DFT results

* Al4N3P [Cmc21, No. 36], oxygen dopant on a nitrogen site (O_N) (site 1 of 2), substituted fraction x = 1/18: DD-r2SCANH calculated widest gap in the density of states around E_F 1.905 eV, calculated occupied-unoccupied gap 1.905 eV, M_tot per cell 1 μ_B, largest atomic spin magnetic moment 0.092 μ_B
* BaCaPt2Ga2 [P-3m1], (11-20) surface, 4.4 Å film: PBEsol (remark: doubtful) DOS within ~0.2 eV of E_F 0.292 states/eV per atom
* Ti2MnRh2CuGa2 [P-4m2, No. 115]: HSE06 DOS within ~0.4 eV of E_F 0.252 states/eV per atom
* ordered Sn0.5Ge0.125Si0.375 [Amm2, No. 38], phosphorus dopant on a germanium site (P_Ge), substituted fraction x = 1/4: HSE06 (remark: doubtful: it includes the strain energy of another functional's geometry) substitution energy 0.42 eV
* KLi2AcBi2 [P-3m1, No. 164], (11-20) surface, 4.9 Å thin film: HSEsol calculated direct band gap 1.300 eV
* sulphotsumoite (Bi3Te2S), tantalum dopant on a bismuth site (Ta_Bi) (next to 3 Bi), substituted fraction x = 1/18: PBEsol (remark: doubtful) M_tot per cell 0.396 μ_B, largest atomic spin magnetic moment 0.239 μ_B
* NbPtS2Se2 [Pm, No. 6], two-dimensional structure, 3-layer slab: HSEsol (remark: doubtful) WF 5.17 eV
* Cs5H4Br [C2/m, No. 12]: PBEsol shear modulus (VRH average) 6.39 GPa, E_VRH 15.65 GPa, Poisson's ratio (Hill) 0.225, longitudinal sound speed in the polycrystalline material 2.227 km/s, polycrystalline shear wave velocity 1.327 km/s
* SrZnGa2 [Cmcm, No. 63], (0 1 0) surface, 10.6 Å thin film: PBEsol WF 2.71 eV
* ordered Hf0.4Zr0.6C [C2/m, No. 12], oxygen dopant on a carbon site (O_C) (next to 4 Hf and 2 Zr), substituted fraction x = 1/15: HSE06 substitution energy -4.45 eV
* Co4Pt3Pd2Ni [P4/mmm, No. 123]: EAM (force field) elastic stiffness c44 95.20 GPa, Poisson's ratio (Hill) 0.362, longitudinal sound speed in the polycrystalline material 4.594 km/s, polycrystalline shear wave velocity 2.135 km/s, θ_D^el 305.2 K
* NiIn5 [I4/mcm], neutral Ni vacancy, 24-atom cell, In-rich: PBEsol ΔE_f 0.45 eV
* Ba2InTe4 [P21/m, No. 11], (0 0 1) surface, 9.3 Å thin film: r2SCAN+SOC (remark: doubtful) WF 3.22 eV
* ordered Ga0.5Al0.5Bi [R3m, No. 160], neutral bismuth vacancy (V_Bi) (next to 3 Al and 1 Ga), supercell size: 28 atoms, reference: pure elements: PBEsol ΔE_f 2.34 eV
* SrZnAsF [P4/nmm]: LDA (remark: doubtful: it includes the strain energy of another functional's geometry) formation energy -1.98 eV atom⁻¹
* Ti3Pd5 [P4/mmm, No. 123], chromium dopant on a titanium site (Cr_Ti) (next to 10 Pd and 4 Ti), substituted fraction x = 1/12: r²SCAN (remark: doubtful) M_tot per cell 2.511 μ_B
* BaZnIn3 [I4mm, No. 107], neutral boron interstitial defect (B_i), supercell size: 25 atoms, reference: pure elements: HSE06 (remark: doubtful: it includes the strain energy of another functional's geometry) ΔE_f 2.96 eV
* Hf2MoC2N [Imm2, No. 44]: HSE06 mean atomic volume 11.4 Å³ per atom
* monoclinic InNbO4, silver dopant on an indium site (Ag_In), dopant: Ag, 25%: DD-RSH-CAM (remark: doubtful: the cells may be in different spin or electronic states, so their differences needn't come from the stated change) M_tot per cell 2 μ_B
* CaY2Te3 [Immm, No. 71]: PET-MAD-S 1.6 (machine-learned potential) (remark: without LO-TO splitting) top zone-centre optical mode 182 1/cm
* W6IrCo [Pm-3, No. 200], neutral cobalt vacancy (V_Co), supercell size: 32 atoms, reference: pure elements: r²SCAN ΔE_f 3.02 eV
* Zr4Ti2NbN7 [R-3m, No. 166], carbon dopant on a nitrogen site (C_N) (site 3 of 4), dopant: C, 14.3%: optB86b-vdW DOS within ~0.4 eV of E_F 0.376 states/eV per atom
* Co2Pt6Ni [Fmmm], (010) surface, 5.6 Å film: r²SCAN surface formation energy 1.68 J/m^2
* W3Ru3Pt2 [Pmmm, No. 47], neutral platinum vacancy (V_Pt), supercell size: 32 atoms, reference: pure elements: r2SCAN+SOC (remark: doubtful: it includes the strain energy of another functional's geometry) ΔE_f 3.97 eV
* CoPt2Ni2Si4 [P3m1, No. 156], (11-20) surface, 3.9 Å thin film: LDA WF 5.06 eV
* Ti6IrGe2 [P-62m], neutral Ge-on-Ti antisite (14-fold site), 27-atom cell: TASK DOS within ~0.4 eV of E_F 0.803 states/eV per atom
* Ag2V3S6Se [P-62m, No. 189], (10-10) surface, 9.4 Å thin film: PBEsol+DMFT maximum long-time d-shell magnetic moment in the paramagnetic phase 0.949 μ_B, largest instantaneous d-electron local moment 1.972 μ_B, quasiparticle mass enhancement 1.707
* La3CoBi [I4/mcm, No. 140]: r²SCAN DOS within ~0.2 eV of E_F 0.568 states/eV per atom
* TaV4Mo5 [P4/mmm, No. 123]: PBEsol (remark: without LO-TO splitting) top zone-centre optical mode 315 1/cm
* Pd2Pt6Si [Immm, No. 71]: PET-MAD-S 1.6 (machine-learned potential) θ_D^el 181.3 K
* Cu2CoGeS4 [I-42m], Al substituting for Ge, 1 in 4: r²SCAN (remark: not the ground state) substitution energy -1.97 eV
* Mo3VSe3Te5 [P3m1], neutral V-on-Se antisite (site 1 of 3), 36-atom cell, from the pure elements: rVV10 (remark: doubtful) ΔE_f 3.20 eV